DFT results

amorphous In-Zn mixed oxide with a molar In-to-Zn ratio of 1:3, Zn atom (bonded to 4 O; 2.70 Å from the defect) at interstitial H (charge -1; as a hydroxyl; nearest metals Zn at 2.3 Å, Zn at 2.5 Å, Zn at 2.7 Å, In at 2.7 Å and In at 2.7 Å); LAK on r²SCAN geometries (remark: such values missed their lab check; a learned potential made the glass; it may ionize in a larger cell; metals trap two of the electrons, and in HSE06 such forms are almost never as stable as charge +1); nuclear quadrupole coupling constant C_Q of ⁶⁷Zn 24.1 MHz